Simulation summary

Pd$_2$Si (palladium silicide) (space group P-62m), vacancy-assisted Mn migration, at a Pd lattice site with a paired Pd vacancy, rich limits bounded by the pure elements or by spontaneously forming vacancies, no competing compounds included / RPBE on r2SCAN geometries (remark: the same calculation in r2SCAN missed its lab check; diffusion in real samples may be far faster) / activation energy of diffusion with equilibrium vacancies, Pd-rich 2.41 eV / activation energy of diffusion with equilibrium vacancies, Si-rich 1.42 eV
Ni2Al3 (space group P-3m1), Y migration by the vacancy mechanism, on Al's site, paired with a vacancy of Al, rich limits set by the pure elements or spontaneous vacancies, ignoring other compounds / r²SCAN (remark: this method missed its lab check; diffusion in real samples may be far faster) / activation energy of diffusion with equilibrium vacancies, Ni-rich 2.63 eV / activation energy of diffusion with equilibrium vacancies, Al-rich 3.70 eV
RhSi (space group Pnma), Cr migration by the vacancy mechanism, on Rh's site, paired with a vacancy of Rh, axes b < a < c, rich limits set by the pure elements or spontaneous vacancies, ignoring other compounds / RPBE on r2SCAN geometries (remark: the same calculation in r2SCAN missed its lab check; an upper bound; diffusion in real samples may be far faster) / activation energy of diffusion with equilibrium vacancies, Rh-rich 5.24 eV / activation energy of diffusion with equilibrium vacancies, Si-rich 3.66 eV
ZrSi$_2$ (zirconium disilicide) (space group Cmcm), vacancy-assisted Pd migration, on Zr's site, paired with a Zr vacancy, axes c < a < b, rich limits from the pure elements or spontaneous vacancy formation, competing phases ignored / r²SCAN (remark: this method missed its lab check; diffusion in real samples may be far faster) / activation energy of diffusion with equilibrium vacancies, Zr-rich 6.72 eV / activation energy of diffusion with equilibrium vacancies, Si-rich 5.13 eV
NbAl$_3$ (niobium trialuminide) (space group I4/mmm), vacancy-assisted vanadium migration, at an Al lattice site with a paired Al vacancy, rich limits bounded by the pure elements or by spontaneously forming vacancies, no competing compounds included / optB86b-vdW on r2SCAN geometries (remark: the same calculation in r2SCAN missed its lab check; an upper bound; diffusion in real samples may be far faster) / activation energy of diffusion with equilibrium vacancies, Nb-rich 2.45 eV / activation energy of diffusion with equilibrium vacancies, Al-rich 3.01 eV
HfN (hafnium nitride) (space group Fm-3m), vacancy-assisted vanadium migration, at a Hf lattice site with a paired Hf vacancy, rich limits bounded by the pure elements or by spontaneously forming vacancies, no competing compounds included / PBEsol on r2SCAN geometries (remark: the same calculation in r2SCAN missed its lab check; diffusion in real samples may be far faster) / activation energy of diffusion with equilibrium vacancies, Hf-rich 5.62 eV / activation energy of diffusion with equilibrium vacancies, N-rich 3.72 eV
TaC (tantalum carbide) (space group Fm-3m), vacancy-assisted Ir migration, at a Ta lattice site with a paired Ta vacancy, rich limits bounded by the pure elements or by spontaneously forming vacancies, no competing compounds included / r²SCAN (remark: this method missed its lab check; diffusion in real samples may be far faster) / activation energy of diffusion with equilibrium vacancies, Ta-rich 6.91 eV / activation energy of diffusion with equilibrium vacancies, C-rich 6.28 eV
ZrC (zirconium carbide) (space group Fm-3m), vacancy-assisted W migration, at a Zr lattice site with a paired Zr vacancy, rich limits bounded by the pure elements or by spontaneously forming vacancies, no competing compounds included / PBEsol on r2SCAN geometries (remark: the same calculation in r2SCAN missed its lab check; a lower path may be missing; diffusion in real samples may be far faster) / activation energy of diffusion with equilibrium vacancies, Zr-rich 12.87 eV / activation energy of diffusion with equilibrium vacancies, C-rich 11.90 eV